Calculated properties

[r2SCAN meta-GGA] cubic platinum ditelluride (Pa-3), Va_Te^×, 24-atom supercell, Pt-rich conditions (remark: doubtful): formation energy = 0.9 eV
[HSE06 hybrid DFT] Ca4Ag2BiSbS8 (C2/m): V/N = 23 Å³/atom
[r2SCAN meta-GGA] orthorhombic lithium metazirconate (Cmmm), (100) face, thickness t = 6.3 Å: surface formation energy = 1.2 J m⁻²
[r²SCAN+rVV10] monoclinic NbMo3S3Se5 (Cm), Bi_S (next to 2 Mo and 1 Nb), 1-in-6 replacement (remark: doubtful: the average over energy may be far from the value at the Fermi level itself, and can even change the other way): average DOS within approximately ±0.4 eV of the Fermi level = 0.255 states/eV per atom
[HSE06 hybrid DFT] hexagonal niobium metal (P63/mmc), (10-10) face, thickness t = 14.1 Å (remark: doubtful: it includes the strain energy of another functional's geometry): surface formation energy = 2.4 J m⁻²; vs lab value: Nb (Im-3m): mean surface energy = 2.1 J/m² (high temperature, printed temperature unit doubtful)
[DFT (PBEsol)] tetragonal NiAu2In (I4/mmm), (100) face, thickness t = 4.0 Å: average DOS within approximately ±0.2 eV of the Fermi level = 0.597 states/eV per atom
[EV93] tetragonal FeCu8 (I4/mmm) (remark: not the ground state): average DOS within approximately ±0.2 eV of the Fermi level = 0.635 states/eV per atom, near-EF spin polarization = -53.28 %, maximum local spin moment = 2.798 μB
[r2SCAN meta-GGA] trigonal NbTi2C3 (P-3m1), (10-10) face, thickness t = 13.3 Å: average DOS within approximately ±0.2 eV of the Fermi level = 0.207 states/eV per atom
[optB88-vdW] trigonal Sc5Te3 (P-31m), In_Sc (5-fold site), 1-in-30 replacement: average DOS within approximately ±0.4 eV of the Fermi level = 0.874 states/eV per atom
[HSE06 hybrid DFT] YTaGe (I4/mmm), Hf substituting for Ta, 1 in 10: average DOS within approximately ±0.4 eV of the Fermi level = 0.691 states/eV per atom
[r2SCAN meta-GGA] monoclinic Mo2Si3C5 (Cm), Si_Mo^×, 30-atom host supercell: average DOS within approximately ±0.4 eV of the Fermi level = 0.238 states/eV per atom
[HISS] orthorhombic lanthanum tantalate (Cmc21): calculated width of the largest electronic gap close to EF = 5.821 eV, calculated energy gap between occupied and unoccupied states = 5.821 eV